| Formula | Symmetry | Functional | Absorption cross section per unit volume of a small sphere in water from 400 to 700 nm [μm²/μm³] | Absorption cross section per unit volume of a small sphere in water from 700 to 1350 nm [μm²/μm³] |
|---|---|---|---|---|
| Cu2HfZn | Fm-3m | r2SCAN | 19 | 5.9 |